At the DFT (PBE) level, SrCu2O3 (Pmmn) shows a DOS near E$_F$ (about ±0.4 eV) of 0.311 states/eV per atom.
According to DFT-LDA, Mo1 Re1 S4 (Cc, No. 9) has a DOS near E$_F$ (about ±0.4 eV) of 0.497 states/eV per atom.
At the DFT (PBEsol) level, ordered NiAs$_{0.5}$Sb$_{0.5}$ (P$\bar{6}$m2, No. 187) shows a DOS near E$_F$ (about ±0.4 eV) of 0.543 states/eV per atom.
At the r2SCAN meta-GGA level, a B$_{\mathrm{i}}^{0}$ center in Hf1 Mo2 Si4 Ti1 (C2/m, No. 12) (32-atom simulation cell) shows a DOS near E$_F$ (about ±0.4 eV) of 0.347 states/eV per atom.